Calculated properties

1. Be2PH (P21/c): r2SCAN-L site-averaged ³¹P magnetic shielding σ_iso 687 ppm, intersite spread of the ³¹P chemical shielding σ_iso 0 ppm